DFT results

[HSE06 on r²SCAN geometries] a-InGaZnO₄ model prepared by cooling at 3 K/ps, O atom (bonded to 2 In, 1 Ga and 1 Zn; 3.57 Å from the defect) at interstitial H (charge +1; as a hydroxyl; nearest metals Ga at 2.4 Å, Zn at 2.5 Å, In at 2.6 Å, In at 3.1 Å and Zn at 3.1 Å) (remark: such values missed their lab check; a learned potential made the glass): ¹⁷O quadrupole coupling constant (C_Q) = -3.11 MHz
[HSE06 on r²SCAN geometries] amorphous In-Ga-Zn-O (In:Ga:Zn = 2:1:1), O atom (bonded to 2 In, 1 Ga and 1 Zn; 3.03 Å from the defect) at an O vacancy holding two H (charge +2; as one H on metal and a hydroxyl; the missing O was bonded to 1 In, 2 Ga and 1 Zn; nearest metals Ga at 1.7 Å, Zn at 2.0 Å, In at 2.2 Å, Ga at 2.9 Å and In at 3.8 Å) (remark: such values missed their lab check; a learned potential made the glass; the sign means little, as η is near 1): ¹⁷O quadrupole coupling constant (C_Q) = -2.13 MHz